Simulation summary

Formula  Symmetry  experiment  Theory  Result
chalcopyrite As<sub>2</sub>CdGe  -  shear modulus 28 GPa, Young's modulus 74 GPa, C11 98 GPa (single crystal), C12 59.6 GPa (chalcopyrite, single crystal, 290 K, ultrasonic wave velocity), C13 59.7 GPa (chalcopyrite, single crystal, 290 K, ultrasonic wave velocity), C33 86.6 GPa (single crystal)  PBEsol  Hill-averaged shear modulus G<sub>H</sub> 28.99 GPa; E<sub>Hill</sub> 75.23 GPa; C11 90.23 GPa; C12 48.63 GPa; C13 49.46 GPa; C33 81.86 GPa
Ba2AuCuAs2  P-6m2  -  PET-MAD-S 1.6 (machine-learned potential)  Hill-averaged shear modulus G<sub>H</sub> 30.46 GPa; E<sub>Hill</sub> 76.98 GPa; C11 107.2 GPa; C12 36.98 GPa; C13 33.73 GPa; C33 74.02 GPa
Al<sub>4</sub>As<sub>2</sub>InP<sub>3</sub>  Imm2, orthorhombic  -  PET-MAD-S 1.6 (machine-learned potential)  Hill-averaged shear modulus G<sub>H</sub> 39.95 GPa; E<sub>Hill</sub> 100.9 GPa; Poisson's ratio from the Hill-averaged bulk and shear moduli 0.263; Vickers hardness (empirical model) 6.032 GPa; longitudinal wave velocity of the polycrystalline aggregate 6.005 km/s; aggregate shear-wave velocity V<sub>S</sub> 3.405 km/s
Mg2Cd2Zn2Se5S  C2  -  PET-OMat-S (machine-learned potential)  Hill-averaged shear modulus G<sub>H</sub> 19.29 GPa; E<sub>Hill</sub> 51.17 GPa; max. Γ phonon freq. (computed cell) 314.6 cm⁻¹; energy of mixing ΔE<sub>mix</sub> (reference states: MgCdZnS<sub>3</sub> and MgCdZnSe<sub>3</sub>, both in space group Imm2) -0.152 meV/atom; Poisson's ratio from the Hill-averaged bulk and shear moduli 0.327; longitudinal wave velocity of the polycrystalline aggregate 4.119 km/s
Hf-Zr-Co-Ni compound HfZrCoNi  Amm2, orthorhombic  -  PET-OMat-S (machine-learned potential)  Hill-averaged shear modulus G<sub>H</sub> 35.88 GPa; E<sub>Hill</sub> 99.54 GPa; Poisson's ratio from the Hill-averaged bulk and shear moduli 0.387; longitudinal wave velocity of the polycrystalline aggregate 4.434 km/s; aggregate shear-wave velocity V<sub>S</sub> 1.902 km/s; Debye temperature Θ<sub>D</sub> from the average sound velocity 252.8 K
Hf6PtTe2  P-62m  -  PET-OMat-S (machine-learned potential)  Hill-averaged shear modulus G<sub>H</sub> 27.23 GPa; E<sub>Hill</sub> 75.68 GPa; C11 167.3 GPa; C12 81.98 GPa; C13 112.1 GPa; C33 111.3 GPa
Ag4B4TeSSe6  P1  -  PET-OMAD-S (machine-learned potential)  Hill-averaged shear modulus G<sub>H</sub> 21.63 GPa; E<sub>Hill</sub> 58.93 GPa; max. Γ phonon freq. (computed cell) 627.5 cm⁻¹; Poisson's ratio from the Hill-averaged bulk and shear moduli 0.363; longitudinal wave velocity of the polycrystalline aggregate 4.033 km/s; aggregate shear-wave velocity V<sub>S</sub> 1.873 km/s
Nb4V2Mo3  P-3m1  -  PET-OMat-S (machine-learned potential)  Hill-averaged shear modulus G<sub>H</sub> 32.44 GPa; E<sub>Hill</sub> 92.15 GPa; C11 230.7 GPa; C12 166.3 GPa; C13 176.5 GPa; C33 234.8 GPa
Pd13Si2  P-1  -  MACE-MPA-0 (machine-learned potential)  Hill-averaged shear modulus G<sub>H</sub> 33.22 GPa; E<sub>Hill</sub> 92.85 GPa; Poisson's ratio from the Hill-averaged bulk and shear moduli 0.397; longitudinal wave velocity of the polycrystalline aggregate 4.297 km/s; aggregate shear-wave velocity V<sub>S</sub> 1.773 km/s; Debye temperature Θ<sub>D</sub> from the average sound velocity 241.8 K
Cd<sub>3</sub>ZnSe<sub>4</sub> (cadmium zinc selenide)  I-42m, tetragonal  -  Stillinger-Weber (force field)  Hill-averaged shear modulus G<sub>H</sub> 31.26 GPa; E<sub>Hill</sub> 79.29 GPa; C11 90.79 GPa; C12 39.79 GPa; C13 40.33 GPa; C33 91.11 GPa
LaPtRhGe<sub>2</sub> (lanthanum platinum rhodium germanide)  P4/nmm, tetragonal  -  MACE-MPA-0 (machine-learned potential)  Hill-averaged shear modulus G<sub>H</sub> 38.39 GPa; E<sub>Hill</sub> 103.5 GPa; C11 169.2 GPa; C12 65.77 GPa; C13 98.04 GPa; C33 157.9 GPa
PtCoNiCu3  Cm  -  EAM (force field)  Hill-averaged shear modulus G<sub>H</sub> 57.76 GPa; E<sub>Hill</sub> 155.2 GPa; max. Γ phonon freq. (computed cell) 290.6 cm⁻¹; energy of mixing ΔE<sub>mix</sub> (reference states: PtNi<sub>2</sub>Cu<sub>3</sub> and PtCo<sub>2</sub>Cu<sub>3</sub>, both in space group Amm2) 0.269 meV/atom; Poisson's ratio from the Hill-averaged bulk and shear moduli 0.344; longitudinal wave velocity of the polycrystalline aggregate 4.501 km/s